{"compound": "RbNaMgCdBi2", "space_group": "Pmm2", "method": "MACE-MPA-0 (machine-learned potential)", "lowest zone-centre optic mode frequency (negative when imaginary) [cm-1]": 40.46}
{"compound": "PbCuAgY", "space_group": "F-43m", "method": "DFT (r2SCAN)", "lowest zone-centre optic mode frequency (negative when imaginary) [cm-1]": 89.51}
{"compound": "Bi2O2ClBr", "system": "sheet, +1% biaxial strain in its plane", "method": "DFT (PBEsol)", "lowest zone-centre optic mode frequency (negative when imaginary) [cm-1]": 61.66}
{"compound": "Ca2HgO3", "space_group": "P-3m1", "method": "MACE-MPA-0 (machine-learned potential)", "lowest zone-centre optic mode frequency (negative when imaginary) [cm-1]": 54.90}
{"compound": "ordered CaSe0.8Te0.2", "space_group": "I4/m", "method": "PET-OMAD-S+D3(BJ) (machine-learned potential)", "lowest zone-centre optic mode frequency (negative when imaginary) [cm-1]": 70.33}
{"compound": "Ni15Fe4Mn", "space_group": "P4/mmm", "method": "MEAM (force field)", "lowest zone-centre optic mode frequency (negative when imaginary) [cm-1]": 64.63}
{"compound": "AlAuV4C2", "space_group": "P-6m2", "method": "MACE-MPA-0 (machine-learned potential)", "lowest zone-centre optic mode frequency (negative when imaginary) [cm-1]": 62.18}
{"compound": "Ni6ZnGe", "space_group": "P-6m2", "method": "MACE-MPA-0 (machine-learned potential)", "lowest zone-centre optic mode frequency (negative when imaginary) [cm-1]": 82.92}
{"compound": "Sn2Ga2AgLiSe8", "space_group": "Imm2", "method": "PET-OMAD-S (machine-learned potential)", "lowest zone-centre optic mode frequency (negative when imaginary) [cm-1]": 42.68}
{"compound": "Cu2BeI4", "space_group": "I-42m", "method": "DFT (PBEsol)", "lowest zone-centre optic mode frequency (negative when imaginary) [cm-1]": 51.18, "mean electronic dielectric constant ε∞": 5.472, "polarization-averaged long-wavelength refractive index": 2.339, "refractive index difference ne − no": -0.006}
{"compound": "ordered In0.875Ga0.125Se0.625S0.375", "space_group": "P3m1", "method": "rVV10", "lowest zone-centre optic mode frequency (negative when imaginary) [cm-1]": 11.54}
{"compound": "Ir8Mn", "space_group": "I4/mmm", "method": "PET-OMat-S (machine-learned potential)", "lowest zone-centre optic mode frequency (negative when imaginary) [cm-1]": 100.9}
{"compound": "Ni2PbGa2", "space_group": "P63/mmc", "method": "MACE-MPA-0 (machine-learned potential)", "lowest zone-centre optic mode frequency (negative when imaginary) [cm-1]": 48.56}
{"compound": "Mg5Se4Te", "space_group": "R3m", "method": "PET-MAD-S 1.6 (machine-learned potential)", "lowest zone-centre optic mode frequency (negative when imaginary) [cm-1]": 32.73}
{"compound": "BiGaZn2O6", "space_group": "R3", "method": "DFT (PBEsol)", "lowest zone-centre optic mode frequency (negative when imaginary) [cm-1]": 108.3}
{"compound": "double perovskite AuAgCs2Cl6", "space_group": "I4/mmm", "system": "uniaxially strained by +0.8% along [001]", "method": "DFT (PBEsol)", "lowest zone-centre optic mode frequency (negative when imaginary) [cm-1]": 36.61}
{"compound": "Ta2PbK2O7", "space_group": "I4/mmm", "method": "SevenNet-0 (machine-learned potential)", "lowest zone-centre optic mode frequency (negative when imaginary) [cm-1]": -75.70}
{"compound": "SnCa2S2Se2", "space_group": "I4/mmm", "method": "PET-OMat-S (machine-learned potential)", "lowest zone-centre optic mode frequency (negative when imaginary) [cm-1]": -88.09}
{"compound": "Sc2YSb3", "space_group": "I4/mmm", "method": "DFT (r2SCAN)", "lowest zone-centre optic mode frequency (negative when imaginary) [cm-1]": 58.81}
{"compound": "GeSn11", "space_group": "P31m", "method": "PET-OMAD-S (machine-learned potential)", "lowest zone-centre optic mode frequency (negative when imaginary) [cm-1]": 25.29}
{"compound": "UCa2As2O10", "space_group": "C2/m", "method": "DFT (PBEsol)", "lowest zone-centre optic mode frequency (negative when imaginary) [cm-1]": 18.50, "mean electronic dielectric constant ε∞": 3.600, "polarization-averaged long-wavelength refractive index": 1.897}
{"compound": "CBr4 phase II", "system": "at 8 gigapascals", "method": "r²SCAN+D3(BJ)", "lowest zone-centre optic mode frequency (negative when imaginary) [cm-1]": 29.86}
{"compound": "Cu4AgPt3", "space_group": "P2/m", "method": "EAM (force field)", "lowest zone-centre optic mode frequency (negative when imaginary) [cm-1]": 59.57}
{"compound": "C12H4F4Cl2O2", "space_group": "P-1", "method": "rVV10", "lowest zone-centre optic mode frequency (negative when imaginary) [cm-1]": 34.62}
{"compound": "MnRuLaSi2", "space_group": "I-4m2", "method": "DFT (r2SCAN)", "lowest zone-centre optic mode frequency (negative when imaginary) [cm-1]": 140.7}
{"compound": "Cd7Se5Te2", "space_group": "R3m", "method": "PET-OMAD-S (machine-learned potential)", "lowest zone-centre optic mode frequency (negative when imaginary) [cm-1]": 16.21}
{"compound": "TaNa3Se4", "space_group": "I-42m", "method": "MACE-MPA-0 (machine-learned potential)", "lowest zone-centre optic mode frequency (negative when imaginary) [cm-1]": 30.09}
{"compound": "AlFe2", "space_group": "P-3m1", "method": "DFT (PBEsol)", "lowest zone-centre optic mode frequency (negative when imaginary) [cm-1]": 196.3}
{"compound": "AlIn6Sb3As4", "space_group": "R3m", "method": "MACE-MPA-0 (machine-learned potential)", "lowest zone-centre optic mode frequency (negative when imaginary) [cm-1]": 25.47}
{"compound": "Al2PtRh", "space_group": "P4/mmm", "method": "vdW-DF2", "lowest zone-centre optic mode frequency (negative when imaginary) [cm-1]": 23.38, "R at 589 nm [%]": 43.34, "589 nm refractive index": 2.766, "k at 589 nm": 2.312, "193 nm refractive index": 2.015, "k at 193 nm": 1.984}
{"compound": "Ti3Pd2NiGa2Al", "space_group": "Amm2", "method": "SevenNet-0 (machine-learned potential)", "remark": "doubtful: it relaxed to a cell whose proportions differ from the given one's by over 8%", "lowest zone-centre optic mode frequency (negative when imaginary) [cm-1]": 74.03}
{"compound": "Ta5Cr4", "space_group": "I4/mmm", "method": "SevenNet-0 (machine-learned potential)", "lowest zone-centre optic mode frequency (negative when imaginary) [cm-1]": 56.12}